Computed values

At the HSE06 level, interstitial Cr in alpha-quartz SiO2 [P3221] (remark: a lower state may be missing; the carriers may be the host's own; a charge may not be stable; this method missed its lab check) shows a most positive stable charge state of 3 e. At the HSE06 level, B_Sr in cubic TiSrO3 [Pm-3m, #221] (remark: this method missed its lab check) shows a most positive stable charge state of 1 e and a lowest stable defect charge state of 0.00 e. At the r2SCAN with HSE06 band edges level, Cr on Si's site in 3C-SiC [F-43m] (remark: a charge may not be stable; this method missed its lab check) shows a most positive stable charge state of 2 e. At the r2SCAN with HSE06 band edges level, Ag_Ti in rutile (TiO2) shows a most positive stable charge state of 1 e and a lowest stable defect charge state of -3 e. At the r2SCAN with HSE06 band edges level, Ce on Pb's site in Pb2ZrTiO6 [R3m] (on the 3a site with 9 O neighbours at a mean 2.77 Å) (remark: a further charge may be stable; not checked against measurements) shows a most positive stable charge state of 2 e and a lowest stable defect charge state of 0.00 e. According to r2SCAN with HSE06 band edges, Ge_Pb in tetragonal TiPbO3 has a most positive stable charge state of 2 e and a lowest stable defect charge state of 0.00 e. At the r2SCAN with HSE06 band edges level, Re_Ta in B-Ta2O5 shows a most positive stable charge state of 2 e and a lowest stable defect charge state of -3 e. According to HSE06, S_O in monoclinic HfO2 [P2_1/c, #14] (4e Wyckoff site with mixed coordination by hafnium (3) and oxygen (1), ⟨d⟩ = 2.19 Å over all neighbours) (remark: a further charge may be stable) has a most positive stable charge state of 6 e. According to DD-RSH-CAM, Si_Se in ZnSe (remark: a further charge may be stable) has a most positive stable charge state of 4 e and a lowest stable defect charge state of -2 e. According to r2SCAN with HSE06 band edges, B_F in trigonal YOF has a most positive stable charge state of 4 e. At the HSE06 level, As_O in rhombohedral TiBaO3 [R3m, #160] (remark: a further charge may be stable; not checked against measurements) shows a most positive stable charge state of 5 e and a lowest stable defect charge state of -1 e. According to DD-RSH-CAM, Ta_i in Al7ScN8 [Cm, #8] (chemically ordered alloy) (remark: a lower state may be missing; this method missed its lab check) has a most positive stable charge state of 5 e and a lowest stable defect charge state of -2 e. At the HSE06 level, Zn_Hf in 1T-HfS2 [P-3m1, #164] (remark: a further charge may be stable) shows a most positive stable charge state of 0.00 e and a lowest stable defect charge state of -2 e. According to r2SCAN+rVV10 with HSE06 band edges, Mg_i in As2Se3 [C2/m, #12] (remark: a further charge may be stable; a lower state may be missing; this method missed its lab check) has a most positive stable charge state of 2 e and a lowest stable defect charge state of 0.00 e. According to HSE06, Zn_i in InN (remark: a further charge may be stable; a lower state may be missing; this method missed its lab check) has a most positive stable charge state of 2 e and a lowest stable defect charge state of 0.00 e. According to r2SCAN with HSE06 band edges, Zr on Mg's site in MgO [Fm-3m] has a most positive stable charge state of 2 e and a lowest stable defect charge state of 0.00 e.